Simulation summary

Co7Ir (Fm-3m, #225) / MS-B86bl / magnetic moment per atom 1.69 μB per atom
MnFe5Pt2 (Pmmm) / vdW-DF2 (remark: doubtful: it relaxed to a cell whose proportions differ from the given one's by over 8%) / magnetic moment per atom 2.23 μB per atom
VSr2GeO6 (Fm-3m, #225) / MVS / magnetic moment per atom 0.10 μB per atom
Mn3Si4 (I4/mmm, #139), ferromagnetic / MS-B86bl / magnetic moment per atom 0.11 μB per atom
RuTiBa4O8 (Cmmm, #65), -1.5% strain along the [010] axis, no transverse cell relaxation / DFT-PBEsol / magnetic moment per atom 0.14 μB per atom
hematite (Fe2O3), external pressure of 5 GPa / DFT (r2SCAN) (remark: doubtful: the run may have ended in a false, metastable or unconverged electronic or spin state) / magnetic moment per atom 0.40 μB per atom; vs lab value: Fe2O3 (α (hematite), R-3c) at ambient pressure: saturation moment per atom 0.002 μB (in a saturating field, along perpendicular to [111], weak ferromagnetic moment of canted antiferromagnet)
MnLaSiN (P4/nmm, #129), [001] axis strained uniaxially by -2.4% / DFT (LDA) / magnetic moment per atom 0.27 μB per atom
Fe2AgAl3 (P4/mmm) / PBEsol+SOC / magnetic moment per atom 0.13 μB per atom